First-principles data

Sc3TiTa4C8 (space group C2/m) | r2SCAN | V/N: 11.4 Å³ per atom